Computed values

HSE06 hybrid DFT run on Ti2SnO6 [P-31m] finished: calculated smallest direct gap = 4.03 eV, calculated band gap with SOC = 3.53 eV, mass density = 5.37 g/cc, decomposition energy ΔEd (compound minus competing phases) = 61 meV atom⁻¹
r2SCAN meta-GGA run on Sr2Nb2O5N [No. 125] finished: bulk modulus K = 183 GPa
r2SCAN meta-GGA run on W3B4 [P-4m2], (111) surface finished: work function φ = 4.81 eV
HSE06 hybrid DFT run on Ge11Si5O32 [No. 65] finished: calculated bandgap energy = 4.64 eV
r²SCAN+rVV10 run on TeSe5 [No. 5], (110) surface finished: surface energy = 0.21 J m-2
r2SCAN meta-GGA run on Ti2NbCd2N2 [No. 160] finished: formation energy = -1.03 eV/atom
HSE06 hybrid DFT run on Bi2Zn3B7N7 [No. 143] finished: calculated smallest direct gap = 2.82 eV, calculated band gap with SOC = 2.34 eV
r2SCAN meta-GGA run on Ca2ZnO3 [No. 71] finished: net magnetic moment μ = 0.00 Bohr magnetons per atom
r2SCAN meta-GGA run on Cs4Rb2MgV2PoO8 [No. 164] finished: calculated bandgap energy = 1.82 eV
r2SCAN meta-GGA run on Mg5Ag9 [No. 8], (010) surface finished: work function φ = 3.89 eV
r2SCAN meta-GGA run on ZrTaRu2SbTe [No. 115], (201) surface (remark: may be polar) finished: surface energy = 1.86 J m-2
r2SCAN meta-GGA run on La3YS6 [No. 12] finished: cell volume per atom = 29.8 Å3/atom
r2SCAN meta-GGA run on WIrPt2 [No. 119] finished: net magnetic moment μ = 0.00 Bohr magnetons per atom
r2SCAN meta-GGA run on K2Ni2Si2O7 [P-31m], (10-10) surface finished: ionization potential (IP) = 3.45 eV
r²SCAN+rVV10 run on In (indium metal) [No. 64] finished: mass density = 6.75 g/cc, decomposition energy ΔEd (compound minus competing phases) = -1 meV atom⁻¹, cohesive energy = 2.65 eV/atom, DOS at EF = 0.22 per eV per atom [experiment: In (distorted ccp, I4/mmm): density 7.31 g/cm³; In (tetragonal, I4/mmm): cohesive energy 2.52 eV per atom]
HSE06 hybrid DFT run on Rb2NiAs2 [No. 63] finished: calculated smallest direct gap = 1.59 eV, calculated band gap with SOC = 1.55 eV